{"compound": "oxidation of the Si-Si bond of cluster-model silicon, SiH3-SiH3, by the HO2⁻ ion in water", "system": "4 extra explicit H2O, [etchant] = 1 M, multistep oxidation pathway", "method": "LC-ωPBE-D3(BJ)/SMD//B3LYP-D4", "remark": "this method missed its lab check; the change with temperature is unreliable", "log₁₀(k_TST/s⁻¹) per bond (80 °C, [etchant] = 1 M)": -1.3}
{"compound": "aqueous cleavage of the Si-O bond of SiF-O at a corner of the prism Si6O9, on the edge between its two triangles, whose other corners bear H (a cluster model of SiO2) by water", "system": "neat H₂O, associative path, 3 added explicit H₂O", "method": "PBE0-D3(BJ)/SMD//B3LYP-D4", "remark": "this method missed its lab check; the change with temperature is unreliable", "log10 of the reaction rate per bond in 1/s from the Eyring equation for pure water at 80 °C": 2.3, "log10 of the reaction rate per bond in 1/s from the Eyring equation for pure water at 160 °C": 2.7}
{"compound": "aqueous scission of the scandium–oxygen bond in Sc(OH)2(H2O)-OSc(OH)2(H2O) (a molecular model for Sc2O3) by HF in the presence of H3O⁺", "system": "1 M pre-complexed etchant, +3 explicit H2O, new metal-ligand bond forms first", "method": "r²SCAN-D4/SMD//B3LYP-D4", "remark": "this method missed its lab check; the change with temperature is unreliable; the metal has fewer neighbors than in many solids, so may react far more easily than its film; the metal may hold too few waters; ωB97M-V's barriers on metals are below measured ones; forms with a further bridge, which can be much lower, were left out", "base-10 logarithm of the per-bond Eyring rate in s⁻¹ at 80 °C and a pre-associated etchant concentration of 1 mol L⁻¹": 6.0}
{"compound": "aqueous cleavage of the Si-Ge bond of Si(OH)-Ge at a corner of a ten-atom cage cut from silicon and capped with H, as on a (111) face, with Si elsewhere (a cluster model of SiGe) by HF", "system": "with 3 extra explicit water molecules and 1 M etchant, via an associative route", "method": "ωB97M-V/C-PCM//B3LYP-D4", "remark": "this method missed its lab check; the change with temperature is unreliable; rough, as its top isn't a saddle; ωB97M-V's barriers for Ge and SiGe are far above those from measured etch rates", "log₁₀(k_TST/s⁻¹) per bond (80 °C, [etchant] = 1 M)": 0.3}